DFT results

Calculations on tetragonal ZnSn4SeTe4 in #107 with DFT-PBEsol yield a lowest optical phonon frequency at Γ (imaginary shown as negative) of -79.91 1/cm.